## freestanding (112)-oriented tetragonal HfO$_{2}$ (P42/nmc) thin film with a thickness of 8 cation layers, indexed with a = 3.6 Å, b = 3.6 Å, c = 5.2 Å, coverage of 3 HCl per 36 Å² on each surface
one-shot HSE06 on r2SCAN+rVV10 orbitals and geometries results
remark: not checked against measurements; it may have no barrier to the lower form; sensitive to the arrangement of H; only metastable
IP − IP_bare (each from the bulk valence band edge and averaged over both faces): 2.85 eV